Computed values

r2SCAN-D4//ωB97X-D3(BJ) gives the gas-phase ion-pair formation e⁻ + SiH2(iPr) → SiH2⁻ + iPr⁺ + e⁻ (remark: not checked against measurements) a thermochemical threshold at 0 K of 8.58 eV.
PBE0-D3(BJ)//ωB97X-D3(BJ) predicts that the gas-phase dissociative electron attachment e⁻ + TaH2Cl2 → TaH2Cl + Cl⁻ (remark: not checked against measurements) has a thermochemical threshold at 0 K of 1.47 eV.
CCSD(T)//ωB97X-D3(BJ) predicts that the gas-phase dissociative ionization e⁻ + SiH2(nBu) → SiH(nBu) + H⁺ + 2 e⁻ (remark: not checked against measurements) has a thermochemical threshold at 0 K of 16.46 eV.
ωB97M-V//ωB97X-D3(BJ) gives dissociative electron ionisation of an isolated CdH molecule into Cd⁺, neutral H and 2 outgoing electrons (remark: not checked against measurements) a thermochemical threshold at 0 K of 9.62 eV.
ωB97M-V//ωB97X-D3(BJ) predicts that the gas-phase dissociative electron attachment e⁻ + MgCpBr → MgBr⁻ + Cp (remark: not checked against measurements) has a thermochemical threshold at 0 K of 1.92 eV.
r2SCAN-D4//ωB97X-D3(BJ) predicts that the gas-phase ion-pair formation e⁻ + Ti(CH2SiMe3)Cl3 → Ti(CH2SiMe3)Cl2⁺ (rearranged) + Cl⁻ + e⁻ (remark: not checked against measurements) has a thermochemical threshold at 0 K of 7.37 eV.
CCSD(T)//ωB97X-D3(BJ) gives the gas-phase dissociative ionization e⁻ + ZnMeF → ZnMe⁺ + F + 2 e⁻ (remark: not checked against measurements) a thermochemical threshold at 0 K of 12.87 eV.
r2SCAN-D4//ωB97X-D3(BJ) gives the gas-phase dissociative electron attachment e⁻ + n-C3F7OCH3 → CF3CF2CF2OCH2 + H⁻ (parent molecule: heptafluoropropyl methyl ether) (remark: not checked against measurements) a thermochemical threshold at 0 K of 3.39 eV.
ωB97M-V//ωB97X-D3(BJ) predicts that the gas-phase ion-pair formation e⁻ + TaF4(NHtBu) → TaF3(NHtBu)⁺ + F⁻ + e⁻ (remark: not checked against measurements) has a thermochemical threshold at 0 K of 9.07 eV.
B2GP-PLYP-D3(BJ)//ωB97X-D3(BJ) predicts that the gas-phase dissociative electron attachment e⁻ + Se(OEt) → Se⁻ + OEt (remark: not checked against measurements; a structure keeps a stray imaginary mode) has a thermochemical threshold at 0 K of 0.45 eV.
PBE0-D3(BJ)//ωB97X-D3(BJ) predicts that the gas-phase dissociative ionization e⁻ + InHFCl → InHF + Cl⁺ + 2 e⁻ (remark: not checked against measurements) has a thermochemical threshold at 0 K of 16.81 eV.
r2SCAN-D4//ωB97X-D3(BJ) predicts that the gas-phase dissociative ionization e⁻ + GaBr3(thf) → GaBr2(thf)⁺ + Br + 2 e⁻ (thf: tetrahydrofuran) (remark: not checked against measurements) has a thermochemical threshold at 0 K of 10.09 eV.
ωB97M-V//ωB97X-D3(BJ) predicts that the gas-phase ion-pair formation e⁻ + Hf(NMe2)(OH)2 → Hf(NMe2)(OH)⁺ + OH⁻ + e⁻ (remark: not checked against measurements) has a thermochemical threshold at 0 K of 9.87 eV.
ωB97M-V//ωB97X-D3(BJ) gives the gas-phase ion-pair formation e⁻ + Mg(OH)(OiPr) → Mg(OiPr)⁺ (rearranged) + OH⁻ + e⁻ (remark: not checked against measurements) a thermochemical threshold at 0 K of 9.98 eV.
r2SCAN-D4//ωB97X-D3(BJ) gives the gas-phase ion-pair formation e⁻ + HOF → OF⁻ + H⁺ + e⁻ (remark: not checked against measurements) a thermochemical threshold at 0 K of 15.57 eV.
PBE0-D3(BJ)//ωB97X-D3(BJ) predicts that the gas-phase dissociative ionization e⁻ + iPr-amd → (CH3)2CHNC(CH3)N + iPr⁺ + 2 e⁻ (parent molecule: the neutral radical of the N,N'-diisopropylacetamidinato ligand) (remark: not checked against measurements) has a thermochemical threshold at 0 K of 10.40 eV.